DFT results

| Crystal | Space group | Functional | Energy of formation [eV/atom] |
|---|---|---|---|
| Y5Rh2Ge | I4/mcm | r2SCAN | -0.74 |
| Ba8CaAu4 | C2/m | r2SCAN | -0.49 |
| Ba4SrAl5Ge | P-6m2 | r2SCAN | -0.39 |
| Ca8AgN4 | I4/m | r2SCAN | -0.77 |
| La4PSe2S | P2/m | r²SCAN+rVV10 | -2.26 |
| Ba2SrPd4Bi3 | P-4m2 | r²SCAN+rVV10 | -0.74 |
| K2Li2P2O7 | C2/c | r2SCAN | -2.52 |
| HfCoIrAl | F-43m | r2SCAN | -0.86 |